First-principles data

At the HSE06 with spin-orbit coupling level, BiAuO2 (P21/m, no. 11) shows an E_g,dir − E_g (HSE06+SOC) of 0.64 eV and a SOC-induced band gap narrowing (HSE06) of 0.27 eV.
According to HSE06 with spin-orbit coupling, Cd2TeSe (I-42d) has an E_g,dir − E_g (HSE06+SOC) of 0.00 eV and a SOC-induced band gap narrowing (HSE06) of 0.21 eV.
At the HSE06 with spin-orbit coupling level, CsMgBi (P4/nmm) shows an E_g,dir − E_g (HSE06+SOC) of 0.10 eV and a SOC-induced band gap narrowing (HSE06) of 0.62 eV.
At the HSE06 with spin-orbit coupling level, Li6Nb2O7 (P-1, no. 2) shows an E_g,dir − E_g (HSE06+SOC) of 0.16 eV and a SOC-induced band gap narrowing (HSE06) of 0.00 eV.
According to HSE06 with spin-orbit coupling, AgCu3I4 (I-42m, no. 121) has an E_g,dir − E_g (HSE06+SOC) of 0.00 eV and a SOC-induced band gap narrowing (HSE06) of 0.23 eV.
At the HSE06 with spin-orbit coupling level, ordered In0.3Al0.7Sb (C222, no. 21) shows an E_g,dir − E_g (HSE06+SOC) of 0.06 eV and a SOC-induced band gap narrowing (HSE06) of 0.22 eV.
According to HSE06 with spin-orbit coupling, ordered LiTa0.5Nb0.5O2 (Amm2, no. 38) has an E_g,dir − E_g (HSE06+SOC) of 0.00 eV and a SOC-induced band gap narrowing (HSE06) of 0.11 eV.